Computed values

LAK predicts that CaIrAu (space group Imma) has a density of states within about 0.2 eV of the Fermi level of 0.714 states/eV per atom.

r2SCAN+SOC predicts that PtAl (space group Pm$\bar{3}$m) (fixed PtCu cell) has a density of states within about 0.2 eV of the Fermi level of 0.309 states/eV per atom.

HSE predicts that Co$_{2}$ZrGe$_{2}$ (space group I4/mmm) (ε$_{biax}$ = -0.8% in the (110) plane) has a density of states within about 0.2 eV of the Fermi level of 0.324 states/eV per atom, an energy relative to the unstrained cell of 2.214 meV/atom and a mean in-plane stress, positive in tension of -3.201 GPa.

LAK gives Ta$_{2}$MoCr (space group Fm$\bar{3}$m) a density of states within about 0.2 eV of the Fermi level of 0.936 states/eV per atom and a mean Fermi velocity of 5.040 10⁵ m/s.

GFN1-xTB (tight binding) predicts that Ti$_{2}$Se$_{3}$ (space group R$\bar{3}$c) has a density of states within about 0.2 eV of the Fermi level of 4.004 states/eV per atom.

HSE gives TaFeIr$_{2}$ (space group I$\bar{4}$m2) (remark: not the ground state) a density of states within about 0.2 eV of the Fermi level of 0.265 states/eV per atom, a spin polarisation near the Fermi level of -12.87 % and a largest spin moment on one atom of 3.424 μB.

HISS gives LaCeIr$_{2}$Ga$_{6}$ (space group Amm2) (ε$_{biax}$ = +1% in the (001) plane) a density of states within about 0.2 eV of the Fermi level of 0.511 states/eV per atom, an energy relative to the unstrained cell of 1.243 meV/atom and a mean in-plane stress, positive in tension of 1.030 GPa.

DFT-LDA gives Hf$_{3}$ON (space group R3m) a density of states within about 0.2 eV of the Fermi level of 0.362 states/eV per atom.

r2SCAN+rVV10 gives Cr$_{6}$O (space group P$\bar{3}$1m) a density of states within about 0.2 eV of the Fermi level of 0.964 states/eV per atom.

AM05 predicts that YGe$_{3}$ (space group Cmcm) (ε$_{biax}$ = +0.8% in the (010) plane) has a density of states within about 0.2 eV of the Fermi level of 0.323 states/eV per atom.

r2SCAN-L gives AuAl (space group P6/mmm) a density of states within about 0.2 eV of the Fermi level of 0.354 states/eV per atom.

HSE predicts that CrNi$_{5}$ (space group Cmmm) has a density of states within about 0.2 eV of the Fermi level of 0.319 states/eV per atom, a spin polarisation near the Fermi level of -37.37 % and a largest spin moment on one atom of 3.309 μB.

HSE gives LaPdAuZn (space group R3m) (on the lattice of LaPdCuZn) a density of states within about 0.2 eV of the Fermi level of 0.395 states/eV per atom and a mean Fermi velocity of 6.964 10⁵ m/s.

HISS predicts that RhB (space group P6$_{3}$/mmc) has a density of states within about 0.2 eV of the Fermi level of 0.087 states/eV per atom.

MS-B86bl predicts that SrCd$_{2}$Si$_{2}$ (space group I4/mmm) has a density of states within about 0.2 eV of the Fermi level of 0.224 states/eV per atom.

optB86b-vdW gives LaTiNiAs$_{2}$ (space group I$\bar{4}$m2) (fixed SrTiNiAs$_{2}$ cell) a density of states within about 0.2 eV of the Fermi level of 1.024 states/eV per atom.

BLYP gives Sr$_{2}$TiNbO$_{6}$ (space group I4/m) a density of states within about 0.2 eV of the Fermi level of 0.224 states/eV per atom.

MS1 gives ZrPdSn (space group P6$_{3}$/mmc) a density of states within about 0.2 eV of the Fermi level of 0.677 states/eV per atom and an energy relative to the F-43m structure of 152.3 meV/atom.

r²SCAN predicts that Ti$_{4}$C$_{2}$SSe (space group P$\bar{6}$m2) has a density of states within about 0.2 eV of the Fermi level of 0.277 states/eV per atom.

GGA-PBEsol predicts that TaRh2Ru (space group P4/mmm) (on the lattice of TaRh2Ni) has a density of states within about 0.2 eV of the Fermi level of 0.726 states/eV per atom, a mean Fermi velocity of 5.055 10⁵ m/s, a Drude plasma energy (mean over directions) of 6.505 eV, a Drude plasma energy (in the basal plane) of 6.297 eV, a Drude plasma energy (along c) of 6.902 eV and a resistivity times mean free path, ρλ (mean over directions) of 6.674 10⁻¹⁶ Ω m².

r²SCAN gives Z-phase NbCrN a density of states within about 0.2 eV of the Fermi level of 0.363 states/eV per atom.

GGA-PBEsol gives Ti$_{2}$Si (space group I4/mcm) a density of states within about 0.2 eV of the Fermi level of 0.510 states/eV per atom.

LAK predicts that TiRhAl$_{2}$ (space group P4mm) (fixed TiAgAl$_{2}$ cell) has a density of states within about 0.2 eV of the Fermi level of 0.613 states/eV per atom and a mean Fermi velocity of 3.144 10⁵ m/s.

MVS gives ZrNi$_{4}$Ag (space group F$\bar{4}$3m) a density of states within about 0.2 eV of the Fermi level of 0.680 states/eV per atom.

optB88-vdW predicts that HfCuSi2 (space group P4/nmm) (-1.2% biaxial strain in the (001) plane) has a density of states within about 0.2 eV of the Fermi level of 0.375 states/eV per atom.

LAK predicts that IrPt (space group I41/amd) has a density of states within about 0.2 eV of the Fermi level of 1.142 states/eV per atom and a mean Fermi velocity of 4.438 10⁵ m/s.

r2SCAN+D3(BJ) predicts that Li$_{2}$Cu (space group I4/mmm) (fixed Ag$_{2}$Cu cell) has a density of states within about 0.2 eV of the Fermi level of 0.376 states/eV per atom and a mean Fermi velocity of 7.001 10⁵ m/s.

DFT-LDA predicts that MoIr2Si2 (space group P-3m1) has a density of states within about 0.2 eV of the Fermi level of 0.793 states/eV per atom.

r2SCAN+SOC gives C54 TiGe$_{2}$ (space group Fddd) a density of states within about 0.2 eV of the Fermi level of 0.333 states/eV per atom.

rVV10 gives Hf$_{2}$TiTe$_{6}$ (space group P$\bar{3}$m1) (ε$_{biax}$ = +1% in the (0001) plane) a density of states within about 0.2 eV of the Fermi level of 0.397 states/eV per atom, an energy relative to the unstrained cell of 1.612 meV/atom and a mean in-plane stress, positive in tension of 0.868 GPa.

TASK gives Y$_{6}$InBiO$_{2}$ (space group Fm$\bar{3}$m) a density of states within about 0.2 eV of the Fermi level of 0.848 states/eV per atom.

r²SCAN predicts that La$_{2}$GaGe (space group Fm$\bar{3}$m) has a density of states within about 0.2 eV of the Fermi level of 0.636 states/eV per atom, a mean Fermi velocity of 4.668 10⁵ m/s, a Drude plasma energy (mean over directions) of 4.218 eV and a resistivity times mean free path, ρλ (mean over directions) of 18.81 10⁻¹⁶ Ω m².